Calculated properties

Sn2(BF4)F3 (P213) by r²SCAN+rVV10 => magnetic moment per atom 0.0 μ_B/atom
Hg4SeS3 (Pmn21) by r²SCANh => magnetic moment per atom 0.0 μ_B/atom
La10Zn6O21 (Fmm2) by r²SCAN+U => magnetic moment per atom 0.0 μ_B/atom
RaCu2TiS4 (P3121) by r²SCAN+rVV10 => magnetic moment per atom 0.0 μ_B/atom
Zr36Au17BC18 (P-6m2) by r2SCAN => magnetic moment per atom 0.0 μ_B/atom
lanthanum oxide (La2O3) (Pnma) by r2SCAN => magnetic moment per atom 0.0 μ_B/atom
TiMnAl (Imma) by r2SCAN => magnetic moment per atom 0.6 μ_B/atom
Cs6ZnAs2Se (R-3m) by r²SCAN+rVV10 => magnetic moment per atom 0.0 μ_B/atom
KLi2Sr4Si2Cl3 (R-3m) by HSEsol => magnetic moment per atom 0.0 μ_B/atom
Ga(TeO3)(OH) (P21/m) by vdW-DF-cx => magnetic moment per atom 0.0 μ_B/atom
NiIrP6 (Pmmn) by r2SCAN (remark: the magnetic order is undecided) => magnetic moment per atom 0.0 μ_B/atom
RbK3AcBi3S8 (R32) by r²SCAN+rVV10 => magnetic moment per atom 0.0 μ_B/atom
Fe5Co2Al (Pmma) by r2SCAN => magnetic moment per atom 2.1 μ_B/atom
Sm4Cd2PdPtO12 (P-1) by HSEsol (remark: 4f moments left out) => magnetic moment per atom 0.0 μ_B/atom
CoCu3Al4 (P4/mmm) by r2SCAN => magnetic moment per atom 0.0 μ_B/atom
antimony tribromide (SbBr3) (R-3) by r²SCAN+rVV10 => magnetic moment per atom 0.0 μ_B/atom
CuSi2P3 (Cc) by r2SCAN => magnetic moment per atom 0.0 μ_B/atom
Mg24PN15 (C2) by r²SCANh => magnetic moment per atom 0.0 μ_B/atom
Cs4Ni2Te5S (Pm) by r²SCAN+rVV10 => magnetic moment per atom 0.0 μ_B/atom
BaGaAlO4 (P63) by PBEsol => magnetic moment per atom 0.0 μ_B/atom
Nb5Si2S4 (I4/mcm) by r2SCAN => magnetic moment per atom 0.0 μ_B/atom
Pt3Cd2P (P4132) by r2SCAN => magnetic moment per atom 0.0 μ_B/atom
PdZr2S4 (C2/m) by r2SCAN => magnetic moment per atom 0.0 μ_B/atom
Ca15BeZrO3(SeO3)15 (P1) by r²SCANh => magnetic moment per atom 0.0 μ_B/atom